When tris(acetylacetonato)iridium adsorbed on a full inhibitor layer of (dimethylamino)trimethylsilane (bound by SiMe3(NMe2) + H* → SiC3H9* + C2H7N; 0.7 per nm²) on methylated a-SiO$_{2}$ (SiOCH model) with 2.8 Si-CH$_{3}$ and 1.4 OH per nm² (cell footprint 1.45 nm²) is calculated with r2SCAN+rVV10 (remark: not checked against measurements; crowded by its periodic images; one patch of a glass that a learned potential made; the slab may have a lower form), the energy change on adsorption of the intact molecule (negative if bound) is -0.98 eV.

We ran r2SCAN+rVV10 on polar o-Hf$_{0.5}$Zr$_{0.5}$O$_{2}$ with 6.25% of the cations replaced by Be and 3.12% of the O sites left vacant as compensation (unstressed, disorder represented by a single Hf$_{15}$Zr$_{15}$Be$_{2}$O$_{62}$ quasirandom cell) and found that its one third of the trace of the static dielectric tensor at fixed strain is 23.3, its long-axis (a) static dielectric constant, strain-clamped is 19.5, its static dielectric constant along b at fixed strain is 23.9 and its static k value along the polar c axis at fixed strain is 26.6.

When a surface N atom (bonded to H and Si, and to Hf of the adsorbate; 0.7 Å below the adsorbate-free surface's top heavy atom) beside reacted HfI4 (split into HfI3 (on N) and I (on Si)) on amorphous Si3N4 with 4.3 NH2 and 4.3 NH per nm² (coverage 0.86 per nm²) is calculated with r2SCAN on r2SCAN+rVV10 geometries (remark: one small patch, and a learned potential made the glass; the surface is metastable, as it has a lower form; other products may be lower), the atoms-in-molecules (AIM) charge on N in the ground state is -1.75 e and the Bader charge of N with the core hole (hole charge included) is -1.47 e.

When an unsupported (101) nanosheet comprising 8 cationic layers of orthorhombic Pca21-ZrO$_{2}$ (polar axis c, with 1 × (3 O replaced by 2 N) on each face per 37 Å² cell, faces named by its polarization as cut) is calculated with r2SCAN+rVV10 (remark: not checked against measurements; the film left that phase as it relaxed, and what it became depends on the search), the excess energy normalised to surface area, averaged over both sides, taking the crystal and free NH$_{3}$ and H$_{2}$O at 0 K as zero is 3.923 J/m2, the energy with respect to the bulk monoclinic (P21/c) phase and isolated NH$_{3}$ and H$_{2}$O molecules at 0 K is 1169.8 meV per cation, the reaction energy per 3 O replaced by 2 N in the bare film, consuming NH$_{3}$ and releasing H$_{2}$O (negative if favorable) is 4.120 eV and the E$_{vac}$(P+ face) − E$_{vac}$(P− face) is -0.05 eV.

We ran r2SCAN+rVV10 on a single copper adatom on copper (100) with magnesium on a quarter of the top-layer lattice sites (remark: this method missed its lab check on metal adatoms; the added element's arrangement is assumed; one such structure, met by chance) and found that its atomic adsorption energy with respect to the isolated atom, once incorporated into or reconstructing the surface is -3.553 eV.

We ran r2SCAN-D4//ωB97X-D3(BJ) on gaseous Rh(CO)(N2) (name: carbonyl(dinitrogen)rhodium) (remark: not checked against measurements) and found that its IP_vert is 7.84 eV, its adiabatic ionisation potential (AIP) is 7.86 eV, its vertical first electron affinity is 1.56 eV, its adiabatic electron affinity EA_ad is 1.98 eV and its VDE (anion) is 2.07 eV.

We ran r2SCAN+rVV10 on aluminum-doped tetragonal Hf$_{0.5}$Zr$_{0.5}$O$_{2}$ (space group P42/nmc) with Al on 12.5% of its cation sites and compensating vacancies on 3.12% of its O sites (ε$_{xx}$ = ε$_{yy}$ = +2% referred to the polar phase's (111) plane, this phase's own lowest-energy orientation, one SQS realization, Hf$_{14}$Zr$_{14}$Al$_{4}$O$_{62}$) (remark: the tetragonal cell is distorted, and is tetragonal only on average) and found that its average Bader charge of Al is 2.58 e, its average Bader charge of Hf is 2.73 e, its average Bader charge of Zr is 2.69 e and its average Bader charge of O is -1.39 e.

When an isolated pair of neutral Na and Tc atoms (lowest electronic state found, relative to the separate atoms) is calculated with scalar-relativistic MP2 (remark: not checked against measurements), the energy relative to the separated atoms at R = 0.25 Å is 5473.0 eV, the energy relative to the separated atoms at R = 0.3 Å is 3561.9 eV, the energy relative to the separated atoms at R = 0.35 Å is 2441.5 eV, the energy relative to the separated atoms at R = 0.4 Å is 1748.8 eV, the energy relative to the separated atoms at R = 0.45 Å is 1285.1 eV and the energy relative to the separated atoms at R = 0.5 Å is 944.4 eV.

When Pt(MeCp)Me3 adsorbed on bare MgO(100) (non-dissociative adsorption, θ = 0.71 nm⁻²) is calculated with r2SCAN+rVV10, the surface preparation energy (distortion to the adsorption geometry) is 0.02 eV, the adsorbate strain energy (distortion/interaction analysis) is 0.04 eV, the adsorbate-surface interaction energy E$_{int}$ at the adsorbed geometry is -0.78 eV and the nonlocal dispersion component of E$_{ads}$ is -0.46 eV.

We ran r2SCAN+rVV10//PBE0-D3(BJ) on the gas-phase reaction CHCCHCCCHCHO → CHCCHCCCHCO + H (remark: not checked against measurements) and found that its reaction enthalpy at 298 K is 292.7 kJ mol⁻¹.

When a substitutional Li impurity at the Al site ($\mathrm{Li_{Al}}$) in tetragonal CuAl$_{2}$ (I4/mcm) is calculated with r2SCAN meta-GGA (remark: not checked against measurements), the solution energy of Li relative to bulk Li and bulk Al is 0.04 eV.

When the Si-terminated fluorite NiSi2(111) / about 10 Å of melt-quenched TaN / Si-terminated fluorite NiSi2(111) junction (energetically lowest of 3 small configurations, bottom layer first, close-packed directions parallel, twinned leads) is calculated with PBEsol + Landauer transport (remark: the same calculation in r2SCAN missed its lab check on sharp joins of pure metals; a learned potential made the glass), the areal resistance is 8.31 fΩ m², the R̄ is 83.6 % and the Landauer conductance per unit area is 0.1006 ×10¹⁵ S/m².

We ran transition-state theory on ωB97M-V//r2SCAN+rVV10 on the reaction O-[C8H11O2Si]* + Hf(NMe2)4 → O-Hf(NMe2)3* + [C8H11O2Si]NMe2* (Hf(NMe2)4 = tetrakis(dimethylamido)hafnium) at a full inhibitor layer of trimethoxy(phenyl)silane (bound by SiPh(OMe)3 + H* → SiC8H11O2* + CH4O; 2.5 per nm²), less one molecule per cell, on a-HfO$_{2}$ slab with 6.7 surface OH per nm² (lateral cell area 1.19 nm², under 10 Pa of gas) (remark: not checked against measurements; an unconfirmed saddle; one patch of a glass that a learned potential made; the product can fall back, so it assumes a further step that takes 1 s; the reference layer relaxed to a lower form; with estimated vibrations) and found that its log10 of the net rate per site in s⁻¹ at 150 °C, ignoring competing reactions is -19.9, its log10 of the net rate per site in s⁻¹ at 250 °C, ignoring competing reactions is -20.1 and its log10 of the net rate per site in s⁻¹ at 350 °C, ignoring competing reactions is -20.2.

When Ca-doped monoclinic HfO$_{2}$ (P21/c) with Ca on 3.12% of cation sites and charge-compensating vacancies on 1.56% of O sites (ε$_{xx}$ = ε$_{yy}$ = -1% referred to the polar phase's (111) plane, this phase's own lowest-energy orientation, one SQS realization, Hf$_{31}$CaO$_{63}$) is calculated with r2SCAN+rVV10 (remark: the monoclinic phase is strongly distorted), the average transverse effective charge Z*$_{T}$ of Ca is 2.56 e, the average transverse effective charge Z*$_{T}$ of Hf is 5.15 e and the average transverse effective charge Z*$_{T}$ of O is -2.57 e.

When the reaction Si2H6(g) → Si2H5* + H* (dissociative adsorption; Si2H5 goes to the Sn atom and H to the Ge atom) at neighbouring atoms of two dimers in one row (bare Ge and bare Sn) on clean Ge(001)-2×1 (2.56 nm² cell) is calculated with transition-state theory on RPBE//r2SCAN+rVV10 (remark: r2SCAN+rVV10 missed its lab check on barriers), the log10(rate/s⁻¹) per free site from the gas at 1 Torr, 300 °C is -7.3, the log10(rate/s⁻¹) per free site from the gas at 1 Torr, 400 °C is -6.0 and the log10(rate/s⁻¹) per free site from the gas at 1 Torr, 500 °C is -5.0.

When the loss of one H atom from adsorbed C$_{2}$H$_{5}$ to the Rh(211) surface, leaving CH$_{3}$CH* and H* is calculated with optB88-vdW//rev-vdW-DF2 (remark: the same calculation in rev-vdW-DF2 missed its lab check), the activation energy from the adsorbed reactant is 0.34 eV.

We ran r2SCAN-D4//ωB97X-D3(BJ) on gas-phase negative ion formation via e⁻ + SnH$_{2}$(OH) → SnH(OH) + H⁻ (remark: not checked against measurements) and found that its E$_{th}$ (thermochemical, 0 K) is 0.93 eV.

We ran r2SCAN+rVV10//rev-vdW-DF2 on the reaction Rh(CH3CH(CH2)CH3)(CO)2* → Rh(CO)2* + CH3CH(CH2)CH3* on Al/Rh-terminated RhAl(110) (remark: this method puts whole depositions too far uphill) and found that its reaction energy with each species adsorbed separately is -0.27 eV.

We ran transition-state theory on PBEsol on an isolated Ru adatom at the A step of stepped Ru(0001), the step having a square microfacet and Mg in every third edge site (remark: the same calculation in r2SCAN+rVV10 missed its lab check on barriers; the adatom is metastable, as it's lower once it enters or rearranges the surface; the added element's arrangement is assumed) and found that its step-edge diffusion hop rate per path along the lower side of the step at 25 °C is 3.2e-18 s⁻¹, its step-edge diffusion hop rate per path along the lower side of the step at 100 °C is 3.8e-12 s⁻¹, its step-edge diffusion hop rate per path along the lower side of the step at 250 °C is 3.2e-05 s⁻¹ and its step-edge diffusion hop rate per path along the lower side of the step at 400 °C is 0.23 s⁻¹.

We ran binary-encounter-Bethe (BEB) theory on Hartree-Fock orbitals with an ωB97M-V threshold on gaseous Mo(NH2) (name: amidomolybdenum) (remark: not checked against measurements; Hartree-Fock's electronic state may differ from DFT's; a structure keeps a stray imaginary mode) and found that its total electron-impact ionization cross section at the peak is 8.88 Å² and its position of the maximum in the electron ionisation cross-section is 65 eV.

When off-center substitutional Cl at the Al site in rhombohedral Al$_{5}$Mo (R$\bar{3}$c) (Al site, Wyckoff 18e) is calculated with DFT (PBEsol) (remark: not checked against measurements), the formation energy above that of the most favorable Cl site, at the Al-rich extreme where the formation energy of a native defect falls to zero is 1.00 eV, the formation energy above that of the most favorable Cl site, at the Mo-rich extreme where the formation energy of a native defect falls to zero is 0.00 eV and the E$_{f}$ − E$_{f}$,min for Cl sites at mid-range chemical potentials is 0.00 eV.

When the gas-phase dissociation YH(OMe)2⁻ → YH(OMe)⁻ + OCH3 is calculated with ωB97M-V//ωB97X-D3(BJ) (remark: not checked against measurements), the E$_{diss}$ at 0 K is 4.59 eV.

When Ru4Si3 (Pnma) is calculated with RPBE//rev-vdW-DF2, the enthalpy of formation is -0.5 eV atom⁻¹.

We ran PBEsol ΔSCF on HSE06 geometries on an added C atom (bonded to 1 C at 1.36 Å and 2 Si at 1.78 Å; 6.1 Å into the 4H-SiC from the interface at the C face (000-1) of 4H-SiC) at interstitial C (charge 0; spin moment 2 μB; 6.1 Å into the 4H-SiC from the interface at the C face (000-1) of 4H-SiC) in a stack of SiO2 on the polar faces of 4H-SiC (remark: atoms' shifts narrowly missed their lab check; one small model of the interface; the mean of any spin-split line) and found that its C 1s XPS peak shift toward higher binding energy relative to the mean line inside defect-free 4H-SiC is -0.42 eV.